Calculated properties

formula	method	shortest Br–neighbor distance in the first coordination shell [Å]	maximum distance from Br to its first-shell neighbors [Å]
β-silicon(IV) bromide	r2SCAN+D3(BJ)	2.192	2.196